Task: estimate the r2SCAN result for Sc3In2N2 (P-3m1).
Answer: bulk modulus B 111 GPa

Task: estimate the r2SCAN result for TaOsB (Pnma).
Answer: net magnetic moment μ 0.00 μ_B/atom

Q: What does the study of adsorption in HSE06+D4 (starting from r²SCAN+rVV10's structures) give for alpha-SeO$_2$ (100) (slab: large)?
A: The H adsorption energy (HSE06+D4) is -0.25 eV.

Task: estimate the r2SCAN result for PrNiB (P4/nmm).
Answer: cell volume per atom 17.7 A^3/atom

Task: estimate the r²SCAN+rVV10 result for monoclinic Hg$_2$ScIn$_3$Sn$_2$S$_{12}$ (C2/m).
Answer: net magnetic moment μ 0.00 μ_B/atom

Q: What does r²SCAN+rVV10 give for trigonal SrCaLaIn$_5$As$_6$ (P3m1)?
A: The formation energy from the elements is -0.85 eV per atom.

Q: What does r2SCAN give for monoclinic CaCoSi$_2$ (P2$_1$/m)?
A: The mass density is 3.93 g/cm3, the formation energy with respect to competing phases is 17 meV atom⁻¹, the E$_{coh}$ is 4.56 eV per atom and the density of states at the Fermi level is 0.31 per eV per atom.

Task: estimate the r2SCAN result for hexagonal Ca$_6$RhCu$_5$As$_6$ (11-22) (P-62m) (remark: on the RhCu2As3 side of (11−22), next to Ca and Rh).
Answer: CH$_4$ dissociated-state energy with the fragments next to each other (r2SCAN meta-GGA) -0.60 eV

Task: estimate the LDA result for Zn23BeS23 (P1).
Answer: bulk modulus B 73 GPa

Q: What does r²SCAN+rVV10 give for orthorhombic CuBTe$_2$ (Pna2$_1$)?
A: The formation energy from the elements is 0.10 eV per atom.

Q: What does r2SCAN give for trigonal Zn$_6$Ga$_{11}$Al$_3$Ge$_6$N$_{26}$ (P3)?
A: The G is 108 GPa and the modulus of elasticity is 272 GPa.

Task: estimate the r2SCAN result for Y6Mg23 (Fm-3m).
Answer: cell volume per atom 24.7 A^3/atom

Q: What does r²SCAN+rVV10 give for K2Sc6Te9 (P63/mcm)?
A: The net magnetic moment μ is 0.00 μ_B/atom.

Task: estimate the r2SCAN result for MgZr16HgC8Te6 (P-6).
Answer: theoretical band gap 0.00 eV

Q: What does r2SCAN give for tetragonal MgZnO$_2$ (001) (I4$_1$/amd)?
A: The γ$_{surf}$ is 0.94 J m-2.

Task: estimate the r2SCAN result for monoclinic K$_2$ZnZrSeS$_3$ (Cm).
Answer: cell volume per atom 24.2 A^3/atom